First-principles data

Compound & Symmetry & Theory & Electronic permittivity by r2SCAN \\
\hline
Al2Te3 & Cc, no. 9 & r2SCAN meta-GGA & 6.96 \\